First-principles data

dissociation of adsorbed CH$_{3}$CH$_{2}$OH into adsorbed CH$_{2}$CH$_{2}$OH and H on F-precovered Ru(0001) (11.8 F atoms per nm²), 1.02 nm² surface supercell
functional: harmonic transition-state theory on RPBE//rev-vdW-DF2
remark: the barrier may be too high, as the path starts above the reactants' lowest state
log10 of the forward rate constant in s⁻¹ (200 °C): -12.3
log10 of the forward rate constant in s⁻¹ (300 °C): -8.1
log10 of the forward rate constant in s⁻¹ (400 °C): -5.2
log10 of the backward rate constant in s⁻¹ (300 °C, per site at unit coverages): 11.4

BHOC(CF$_{3}$)(CHC(CF$_{3}$)(O))(a) → BOC(CF$_{3}$)(CHC(CF$_{3}$)(O))(a) + H(a) on rhodium(100)
functional: harmonic transition-state theory on rev-vdW-DF2
remark: this method missed its lab check on barriers
log10 of the forward rate constant in s⁻¹ (200 °C): 10.9
log10 of the forward rate constant in s⁻¹ (300 °C): 11.3
log10 of the forward rate constant in s⁻¹ (400 °C): 11.6
log10 of the backward rate constant in s⁻¹ (300 °C, per site at unit coverages): 4.3

the reaction BH2OC(CH3)(CHC(CH3)(O))* → BHOC(CH3)(CHC(CH3)(O))* + H* on Mo(321)
functional: harmonic transition-state theory on r²SCAN+rVV10//rev-vdW-DF2
remark: the same calculation in rev-vdW-DF2 missed its lab check on barriers; a lower, chelated state may have been missed
log10 of the forward rate constant in s⁻¹ (200 °C): 11.4
log10 of the forward rate constant in s⁻¹ (300 °C): 11.7
log10 of the forward rate constant in s⁻¹ (400 °C): 12.0

reaction Ir(acac)(CO)2* → Ir(acac)(CO)* + CO* on Ir(211) precovered with 1.6 acac per nm², 1.82 nm² cell, acac: acetylacetonate
functional: harmonic transition-state theory on r²SCAN+rVV10//rev-vdW-DF2
remark: the same calculation in rev-vdW-DF2 missed its lab check on clean surfaces' barriers; the layer rearranges into a higher form than its reference, and a lower one may exist; the layer has a lower arrangement that the search missed; the search may have missed a lower arrangement of the layer; may be too fast, as any rise to the separated fragments isn't counted
log10 of the forward rate constant in s⁻¹ (200 °C): 12.7
log10 of the forward rate constant in s⁻¹ (300 °C): 12.8
log10 of the forward rate constant in s⁻¹ (400 °C): 12.8